Calculated properties

hexagonal Sr2PdAl2Ga [P-6m2]
functional: GGA-PBEsol
electronic density of states near the Fermi level (within about 0.2 eV): 0.691 states/eV per atom

monoclinic HfTiSe2Te2 [Pm], (100)-plane biaxial strain: +1.5%, cell clamped out of plane
functional: r2SCAN+rVV10
electronic density of states near the Fermi level (within about 0.2 eV): 0.284 states/eV per atom
strain-induced change in total energy: 4.313 meV/atom
average in-plane stress (σ_xx + σ_yy)/2 (tensile > 0): 1.739 GPa

rhombohedral Sc2PbSb [R-3m]
functional: OFR2
electronic density of states near the Fermi level (within about 0.2 eV): 0.440 states/eV per atom
Fermi velocity averaged over the Fermi surface: 5.184 10⁵ m/s

cubic CrGe4 [Im-3m]
functional: PBEsol+SOC
electronic density of states near the Fermi level (within about 0.2 eV): 0.638 states/eV per atom
largest local spin magnetic moment μ_spin: 1.577 Bohr magnetons
maximum absolute local orbital moment: 0.012 Bohr magnetons

cubic LiMoOsAl [F-43m], ε_biax = -2.4% in the (001) plane
functional: r2SCAN+SOC
electronic density of states near the Fermi level (within about 0.2 eV): 0.102 states/eV per atom
strain-induced change in total energy: 13.51 meV/atom
average in-plane stress (σ_xx + σ_yy)/2 (tensile > 0): -6.487 GPa

BaTaO3 [Pm-3m], on the lattice of BaScO3
functional: vdW-DF-cx
electronic density of states near the Fermi level (within about 0.2 eV): 0.250 states/eV per atom

cubic MgZrRu4 [F-43m], ε_biax = +3% in the (001) plane
functional: r²SCAN
electronic density of states near the Fermi level (within about 0.2 eV): 1.042 states/eV per atom
strain-induced change in total energy: 11.96 meV/atom
average in-plane stress (σ_xx + σ_yy)/2 (tensile > 0): 4.248 GPa

tetragonal Ru2Ga3 [I4/mmm]
functional: r²SCAN
remark: doubtful
electronic density of states near the Fermi level (within about 0.2 eV): 0.338 states/eV per atom